First-principles data

According to r2SCAN, Ta2BeP (P21/m) has a formation energy per atom of -0.71 eV/atom.
According to r²SCAN+rVV10, diindium pentatelluride(II) has a formation energy per atom of -0.31 eV/atom. When In2Te5 (phase not stated) is measured, the formation enthalpy is -191.7 kJ/mol.